1. Zr3C2 in P-3m1, #164, -0.75% biaxial strain parallel to (11-20): DFT (PBEsol) cell volume per atom 15.1 Å^3/atom
2. Ta2Ga in I4/mmm, #139: PET-OMAD-S (machine-learned potential) cell volume per atom 16.8 Å^3/atom
3. Mg2Hg2ZnS5 in Cm, #8: r2SCAN meta-GGA cell volume per atom 23.2 Å^3/atom
4. HfSeH2 in Pmn21, #31, -2% axial strain in the [100] direction: r²SCAN+SOC cell volume per atom 11.8 Å^3/atom